[RPBE] C at the (20-21)[1-210] symmetric tilt grain boundary in hcp Ru, 1.39 solute atoms per nm² (remark: the same calculation in r2SCAN missed its lab check): solute segregation energy from its most stable site in bulk Ru to the most favourable segregation site (negative for exothermic segregation) = -1.15 eV